Calculated properties

Crystal & Symmetry & System & Functional & Remark & Result \\
\hline
Mg2TaN3 & C2/m & N vacancy, site 8j at 0.25 0.17 0.27 & HSE06 & further charges may be stable & transition level above valence band (+3/+2) 1.13 eV; transition level below conduction band (+3/+2) 1.00 eV; transition level above valence band (+2/+1) 1.61 eV; transition level below conduction band (+2/+1) 0.52 eV; transition level above valence band (+1/0) 2.13 eV; transition level below conduction band (+1/0) 0.00 eV \\
yttrium(III) telluride & R$\bar{3}$m & Y$_\text{i}$ defect, growth conditions giving the lowest defect formation energy & r2SCAN+rVV10 with HSE06 band edges & further charges may be stable & formation energy with Fermi level in mid gap 0.46 eV \\
BaSc2Te4 & Pnma & Sc vacancy, site 4c at 0.06 0.25 0.39, in the growth that favours it most & r2SCAN+rVV10 with HSE06 band edges & further charges may be stable & formation energy with Fermi level in mid gap 1.25 eV \\
Al$_4$Ba$_3$O$_9$ & P$\bar{1}$ & Cr$_\text{Al}$ defect, Wyckoff site 2i, x = 0.26, y = 0.72, z = 0.43 & HSE06 & - & transition level above valence band (+2/+1) 0.78 eV; transition level below conduction band (+2/+1) 4.64 eV; transition level above valence band (+1/0) 3.26 eV; transition level below conduction band (+1/0) 2.16 eV; transition level above valence band (0/-1) 4.47 eV; transition level below conduction band (0/-1) 0.94 eV \\
β-yttrium pyrosilicate & - & yttrium vacancy (V$_\text{Y}$) diffusion, ion charge: 3, path: the easiest that leads in all three directions & r2SCAN on a learned potential's paths & - & migration barrier in all three directions 3.06 eV \\
GaV$_8$C$_4$ (001) & C2/m & outermost layer V, subsurface C & r²SCAN & - & work function 3.8 eV \\
SnFeAg$_2$S$_4$ (001) & I$\bar{4}$2m & outermost layer a half layer of Ag, subsurface 2 S, pattern: 1 of 2 that end so, from the bulk band edges & r²SCAN & - & ionization energy 4.8 eV \\
zinc blende gallium arsenide & F$\bar{4}$3m & (Ga$_\text{As}$–O$_\text{As}$) defect complex & r²SCAN & the host may rearrange around Ga_As–O_As(-3); at or just beyond a band edge in HSE06 & transition level above valence band (-1/-3) 1.17 eV \\
SrS2 & I4/mcm & Se on S's site, in the growth that favours it most & r2SCAN with HSE06 band edges & - & formation energy with Fermi level in mid gap 0.16 eV \\
ScY$_2$N$_3$ (010) & Immm & outermost layer ScY2N3, subsurface ScY2N3, from the bulk band edges & r²SCAN & - & electron affinity 2.9 eV \\
C4H8Li2O8 & P-1 & (1-11) surface, ending in H (out of C2H3) over HO, HO, O, C2H2 (out of C2H3) and H, from the bulk band edges & HSE06 & - & electron affinity 1.0 eV \\
Sr7Zr(BO3)6 & R-3 & La on Sr's site, site 3a at 0 0 0 & r2SCAN with HSE06 band edges & further charges may be stable & transition level above valence band (+1/0) 4.33 eV; transition level below conduction band (+1/0) 1.53 eV \\
HfMgN$_2$ (100) & I4$_1$/amd & outermost layer HfMgN2, subsurface HfMgN2, from the bulk band edges & r²SCAN & - & ionization energy 4.2 eV \\
Ta$_3$NiS$_6$ (10$\bar{1}$0) & P6$_3$22 & outermost layer NiTa$_2$S$_4$, subsurface Ta$_2$S$_4$ & r²SCAN & - & outer atoms move out from slab middle (S) 0.10 Å; outer atoms move out from slab middle (Ni) -0.46 Å; outer atoms move out from slab middle (Ta) -0.31 Å \\
diamond-cubic carbon & Fd$\bar{3}$m & migration of the Ge$_\text{C}$–V$_\text{C}$ pair, -2 charge state & r²SCAN & - & migration barrier (in all three dimensions) 8.23 eV; top of the highest hop in which the guest moves 8.23 eV \\
HZO & Pc & (Ta$_\text{Hf}$–V$_\text{Zr}$) defect complex, alloy with ordered site occupancy & HSE06 & some electrons of Ta_Hf–v_Zr(-7) may be the host's own; Ta_Hf–v_Zr(-7) may not be converged; Ta_Hf–v_Zr can rearrange into a lower defect & transition level above valence band (-4/-7) 5.56 eV; transition level below conduction band (-4/-7) 0.03 eV \\